Task: estimate the r2SCAN result for Pd2AlGe (palladium aluminum germanide) (P2_1/c).
Answer: volume 15.7 Å³ per atom